Calculated properties

HSE06 hybrid DFT run on lanthanum orthoborate (LaBO3) [Pnma, orthorhombic] finished: static k value = 14.6 [experiment: static permittivity 12.5 (ceramic, at microwave frequency)]
HSE06 hybrid DFT run on Rb2ZrTe3 [P21/c, monoclinic] finished: calculated minimum direct band gap = 0.87 eV, calculated E_gap with SO coupling = 0.77 eV
DD-r²SCANH with spin-orbit coupling run on MgSbO2Cl [P21/m, monoclinic] finished: calculated bandgap energy = 5.23 eV
r²SCAN+rVV10 run on Zn3TeS2 [Cmc21, orthorhombic] finished: density = 4.89 g/cc, formation energy ΔEcp relative to the most competing phases = 35 meV per atom, atomisation energy per atom = 3.08 eV/atom
r2SCAN meta-GGA run on (100)-oriented MgCu2-type ZrW2 surface finished: electron work function = 3.94 eV
RPBE run on magnesium carbodiimide (MgCN2) [R-3m, rhombohedral], (01-12) facet finished: H adsorption energy (RPBE) = 1.77 eV
r²SCAN+rVV10 run on Nb21S8 [I4/m], (110) surface finished: specific surface energy = 1.97 J/m^2
r2SCAN meta-GGA run on Sc2Zr3C4 [C2/m, monoclinic] finished: B0 = 157 GPa
HSE06 hybrid DFT run on Li4WO5 [P-1, triclinic] finished: net magnetic moment μ = 0.00 μB/atom
r2SCAN meta-GGA run on Ba3Ti2O7 [Fmm2, orthorhombic] finished: shear modulus μ = 53 GPa, elastic modulus = 135 GPa
the study of doping limits (r²SCAN+rVV10, against HSE06's band edges) run on Zn2SnGeP4 [I-4, tetragonal] finished: n-type Fermi-level limit below EC = 0.45 eV, p-type pinning energy relative to the VBM = -0.05 eV, doping limit (lesser of n-type and p-type) = -0.05 eV
HSE06 with spin-orbit coupling where it matters, over all directions run on Mg3MoO6 [R-3, rhombohedral], carriers: electrons finished: conduction-band effective mass = 3.21 m_e
r2SCAN meta-GGA run on Cd2TiO4 [Pbam, orthorhombic] finished: r2SCAN-calculated ε_inf = 5.60
r2SCAN meta-GGA run on (101)-oriented W13Mo3 surface [Amm2, orthorhombic] finished: specific surface energy = 3.62 J/m^2
band alignment (HSE06, as a correction to r²SCAN+rVV10) run on Ag2HgGeTe3Se [Cm], (11-2) surface finished: CBM energy above the H⁺/H₂ level at pH 7 (HSE06) = -0.62 eV, band-edge overpotential for oxygen evolution χ(O₂) at pH 7 (HSE06) = 0.01 eV, HSE06 limiting driving force for water splitting at pH 7 on the most stable surface = -0.62 eV
r2SCAN meta-GGA run on In2Bi [P63/mmc] finished: net magnetic moment μ = 0.00 μB/atom